DFT results

r²SCAN run on CeAu4Si2 [Cmmm] finished: mean Bader atomic volume of cerium = 19.9 Å3, mean Bader atomic volume of gold = 20.8 Å3, mean Bader atomic volume of silicon = 14.2 Å3
r2SCAN+U run on CaAgCu2Cl6 [P-1] finished: mean Bader atomic volume of silver = 19.6 Å3, mean Bader atomic volume of calcium = 13.2 Å3, mean Bader atomic volume of copper = 14.4 Å3, mean Bader atomic volume of chlorine = 29.5 Å3